Simulation summary

PET-OMat-S (machine-learned potential) gives Co$_2$AuCu (P4/mmm, #123) an elastic stiffness c44 of 86.11 GPa, a Poisson's ratio from the Hill-averaged bulk and shear moduli of 0.347, a speed of sound (longitudinal, polycrystalline) of 4.490 km/s, a S-wave velocity of the polycrystalline material of 2.171 km/s and an elastic-constant Debye temperature T$_D$ of 308.8 K.
PBEsol gives WMn$_2$Si (Fm-3m, #225) an average DOS within approximately ±0.2 eV of the Fermi level of 0.426 states/eV per atom, a mean carrier speed at the Fermi energy of 2.278 10⁵ m/s, a G$_{Hill}$ of 143.2 GPa, a modulus of elasticity (Hill average) of 370.4 GPa, an elastic stiffness c11 of 490.4 GPa and an elastic stiffness c12 of 203.5 GPa.
r2SCAN gives Zr$_4$CuAg (P4/mmm, #123) (constrained to the Zr$_4$AuAg lattice) an average DOS within approximately ±0.2 eV of the Fermi level of 0.628 states/eV per atom, an orientationally averaged unscreened plasma frequency of 3.031 eV, an ω$_p$ (basal plane) of 3.184 eV, an intraband plasma energy for polarisation parallel to the c axis of 2.698 eV, a bulk resistivity × MFP, directional mean of 20.73 10⁻¹⁶ Ω m² and a (ρλ)_ab of 17.89 10⁻¹⁶ Ω m².
B1WC gives Ba$_2$Tl$_2$O$_5$ (Ima2, #46) a theoretical energy band gap of 0.0 eV.
GFN1-xTB (tight binding) predicts that B5P3NSb (R3m) has a V/N of 12 A^3/atom.
PBEsol predicts that Li$_6$PO$_5$I (F-43m, #216) has a low-frequency dielectric constant of 8.
MS1 gives Ta$_4$Mo$_3$ (P6/mmm, #191) a theoretical energy band gap of 0.0 eV.
MACE-MPA-0 (machine-learned potential) predicts that ZrNbRuN$_3$ (P6$_3$22, #182) has a minimum optical phonon frequency ω$_{min}$ at the Γ point (imaginary modes negative) of 71.98 cm-1.
r2SCAN gives Zr$_3$C$_2$N (I4/mmm, #139) a ΔE$_f$ of -1.4 eV per atom.
AM05 predicts that Ca$_2$Pt$_3$Au (R-3m, #166) has a theoretical energy band gap of 0.0 eV.
MS1 gives KAu$_3$S$_2$ (P-3m1, #164) a direction-averaged hole mass m$_h$ (harmonic mean) of 0.382 m₀.
mBJ predicts that Be3ZnS2Se2 (R3m) has an electron effective mass of 0.42 m₀.
revTPSS gives CsZn4BiAs2 (P4/mmm, tetragonal) (uniaxial strain ∥ [001]: -2%) an average DOS within approximately ±0.2 eV of the Fermi level of 0.109 states/eV per atom.
PBEsol gives Hf$_3$TaN$_4$ (P-6m2, #187) a V/N of 11 A^3/atom.
rev-vdW-DF2 gives ZrTiGe (P4/nmm, #129) a V/N of 18 A^3/atom.
optB88-vdW predicts that ordered SnGe$_{1.5}$Si$_{0.5}$N$_4$ (R3m, #160) (remark: doubtful) has a direction-averaged hole mass m$_h$ (harmonic mean) of 0.744 m₀.
r²SCAN+D3(BJ) predicts that Ga2Si4O11 (P-1) (remark: doubtful) has a direction-averaged hole mass m$_h$ (harmonic mean) of 5.885 m₀.
PBEsol gives Rh$_2$CuAl (I4/mmm, #139) (constrained to the Pt$_2$CuAl lattice) (remark: without LO-TO splitting) a maximum zone-center phonon frequency (no LO-TO splitting) of 275 cm-1.
PBEsol+D3(BJ) predicts that ordered Cs$_{1.5}$Rb$_{0.5}$Te (P-4m2, #115) has a direction-averaged hole mass m$_h$ (harmonic mean) of 1.602 m₀.
PBEsol gives CaRu$_2$Al$_3$ (P4/mmm, #123) a minimum optical phonon frequency ω$_{min}$ at the Γ point (imaginary modes negative) of 99.17 cm-1.
SevenNet-l3i5 (machine-learned potential) gives Ta$_2$CoAl$_3$ (R-3m, #166) (under uniaxial strain of +1% in the [11-20] direction) (remark: without LO-TO splitting) a maximum zone-center phonon frequency (no LO-TO splitting) of 586 cm-1.
PBEsol gives CuZrGe (I4/mmm, #139) an average DOS within approximately ±0.2 eV of the Fermi level of 0.308 states/eV per atom, a G$_{Hill}$ of 87.46 GPa, a modulus of elasticity (Hill average) of 218.8 GPa, an elastic stiffness c11 of 243.2 GPa, an elastic stiffness c12 of 116.3 GPa and an elastic stiffness c13 of 77.89 GPa.
HSE06+BSE predicts that MgPbP$_2$O$_8$ (C2/m, #12) (constrained to the MgSnP$_2$O$_8$ lattice) has a lowest direct exciton binding energy of 0.713 eV.
optB88-vdW gives Pd$_4$AuAl (P-1, #2) an average DOS within approximately ±0.4 eV of the Fermi level of 0.600 states/eV per atom.